{"compound": "monoclinic HfO2", "space_group": "P21/c", "system": "Sn on Hf's site next to interstitial H, charge +1, C1 symmetry, atom: the defect's H, with 1 O and 1 Hf as neighbours", "method": "r2SCAN", "Einstein frequency along the stiffest axis (all other atoms fixed) [cm-1]": 3417, "Einstein-oscillator wavenumber ν̃_E for one atom vibrating along its second-stiffest axis in an otherwise rigid lattice [cm-1]": 954, "ν̃_E (softest axis, all other atoms fixed) [cm-1]": 751}